periclase (MgO), Pd atom occupying a Mg lattice site, charge -1, spin 1/2, about D4h symmetry, nucleus: Pd with 6 O at 2.24 to 2.38 Å, part of the defect and with the most spin by DD-PBE0 on HSE06 geometries (remark: transition-metal guests' couplings missed their lab check; the orbital term is left out, and may be large) → A$_{iso}$(¹⁰⁵Pd) 136 MHz, b(¹⁰⁵Pd) [A∥ = a + 2b] 46.1 MHz